First-principles data

## ZnZr3N (No. 63)
r2SCAN results
N quadrupolar coupling magnitude: 0.127 MHz
highest zero-field quadrupole resonance frequency of the N nuclei: 0.097 MHz

## Pt4RbO8 (No. 166)
r2SCAN results
ΔHf: -0.7 eV atom⁻¹

## La2BaP (No. 160)
r2SCAN+rVV10 results
Ba 5d contribution to N(EF) in states per eV per Ba atom: 1.88
La 5d contribution to N(EF) in states per eV per La atom: 0.84
La 4f contribution to N(EF) in states per eV per La atom: 0.070
P 3p contribution to N(EF) in states per eV per P atom: 0.10

## Cu3Pd4La2 (No. 64)
r2SCAN results
La 5d contribution to N(EF) in states per eV per La atom: 0.64
La 4f contribution to N(EF) in states per eV per La atom: 0.049
Pd 4d contribution to N(EF) in states per eV per Pd atom: 0.12
Cu 3d contribution to N(EF) in states per eV per Cu atom: 0.088

## Sn3La10P3 (No. 189)
r2SCAN results
mean Bader charge on lanthanum atoms: 1.14 e
mean Bader charge on tin atoms: -1.85 e
mean Bader charge on phosphorus atoms: -1.79 e

## CoFeB2 (No. 38)
r2SCAN results
ΔHf: -0.2 eV atom⁻¹

## BiY3Tl4S8 (No. 166)
r2SCAN shifted to the HSE06 gap+SOC results
refractive index for 589 nm light polarised normal to the c axis: 3.31
refractive index along the c axis at 589 nm: 3.46

## NiLaSb (No. 186)
r2SCAN results
shear elastic modulus: 34.4 GPa
E-modulus: 91.1 GPa
Poisson coefficient: 0.32
ρ: 7.42 g/cm^3
B: 84.4 GPa
elastic anisotropy index Aᵁ: 0.40

## In2Rb3I5 (No. 12)
r2SCAN+rVV10 results
DOS-weighted average of E − E_VBM over occupied I 5p states: -1.86 eV

## CrBiRbCl6 (No. 5)
r2SCAN+U+rVV10 results
average volume of rubidium atoms by Bader partitioning: 29.0 Å3
average volume of bismuth atoms by Bader partitioning: 20.6 Å3
average volume of chromium atoms by Bader partitioning: 11.8 Å3
average volume of chlorine atoms by Bader partitioning: 34.3 Å3

## VGeSb (No. 129)
r2SCAN results
shortest Ge–Ge distance: 2.57 Å
V–Ge nearest-neighbor distance: 2.64 Å
V–Sb nearest-neighbor distance: 2.79 Å

## Sn2MnBaSe4 (No. 63)
r2SCAN+rVV10 results
mean Bader charge on barium atoms: 1.46 e
mean Bader charge on manganese atoms: 1.06 e
mean Bader charge on tin atoms: 0.95 e
mean Bader charge on selenium atoms: -1.10 e